First-principles data

Pb<sub>6</sub>S<sub>2</sub>SeTe<sub>3</sub> [#12], neutral S vacancy, 36 atoms/cell by M08-HX → calculated energy separation between the highest filled and lowest empty states 2.242 eV
ordered PbSnS<sub>1.5</sub>Se<sub>0.5</sub> [#99], neutral Se antisite on the S site (site 1 of 3), 32 atoms/cell by HISS → calculated energy separation between the highest filled and lowest empty states 0.344 eV
Li8PtO6 [R-3], N substituting for O, 4.17% N by DFT-r2SCAN → calculated energy separation between the highest filled and lowest empty states 1.043 eV
Bi3Te2S [P-3m1], Al substituting for Bi (next to 3 S), 1 in 18 by HSE06+D3(BJ) → calculated energy separation between the highest filled and lowest empty states 0.066 eV
ordered ZrSn<sub>0.5</sub>Si<sub>0.5</sub>Te [#115] by DFT-PBEsol → calculated energy separation between the highest filled and lowest empty states 0.000 eV
cubic O<sub>2</sub>Zn, Pd-on-Zn substitution, on 1 of 16 sublattice sites by LDA+U → calculated energy separation between the highest filled and lowest empty states 0.645 eV
ordered Mg<sub>0.2</sub>Zn<sub>0.8</sub>S<sub>0.6</sub>Te<sub>0.4</sub> [#160], B-on-Zn substitution (site 4 of 4), x_B = 25% by DFT-HSE06 → calculated energy separation between the highest filled and lowest empty states 0.000 eV
O<sub>2</sub>Se [#26], Al-on-Se substitution (site 2 of 2), on 1 of 8 sublattice sites by CAM-B3LYP → calculated energy separation between the highest filled and lowest empty states 6.520 eV, total magnetic moment per cell 1 μB, maximum site-projected spin moment 0.711 μB
ordered GaP<sub>0.125</sub>As<sub>0.875</sub> [#42], neutral As antisite on the Ga site (site 2 of 4), 32 atoms/cell by DFT-PBEsol → calculated energy separation between the highest filled and lowest empty states 0.031 eV
LiNbO3-type GeO<sub>3</sub>Zn, Se-on-Zn substitution, on 1 of 8 sublattice sites by HISS → calculated energy separation between the highest filled and lowest empty states 2.249 eV
CuS<sub>4</sub>SrTa [#11], Pd-on-Cu substitution, on 1 of 4 sublattice sites by DFT-r2SCAN → calculated energy separation between the highest filled and lowest empty states 0.609 eV
Si<sub>5</sub>Sn [#1], As-on-Si substitution (site 8 of 10), on 1 of 30 sublattice sites by DFT-HSE06 → calculated energy separation between the highest filled and lowest empty states 0.000 eV